Computed values

compound	space group	system	functional	calculated minimum direct energy gap [eV]
K<sub>2</sub>CdSiSe<sub>4</sub>(100) slab	I-4, tetragonal	3.8 Å film	PBE	1.586
ordered Ge<sub>0.75</sub>Si<sub>0.25</sub>(11-20) slab	P3m1, trigonal	8.0 Å film, hydrogen-capped	HSE06	2.365
ordered ZnS<sub>0.5</sub>Se<sub>0.5</sub>(11-20) slab	P3m1, trigonal	3.9 Å film	PBE	2.896
HgSe	-	(110) film, about 9 Å thick, with Te for the outermost Se	HSE06	1.179